Calculated properties

8-formula-unit BaTiO₃ perovskite supercell with 4 Na substituted for Ba and 4 Ta for Ti, SQS (one configuration), zero-stress relaxation, monoclinic Cc, pseudocubic a ≤ b ≤ c, single domain at 0 K, constant strain (clamped); r2SCAN+rVV10 with PBEsol's Born charges and ε∞ (remark: this method missed its lab check; seems to include a switch that may be irreversible; the cell is polar, so this may be a frozen ferroelectric's response; its force constants are noisier than usual); induced polarization P_ind (1 MV/cm, E ∥ a, softer sense) 11.95 μC/cm²; volumetric energy density on charging to 1 MV cm⁻¹ in the dielectrically softer sense along a 5.51 J/cm³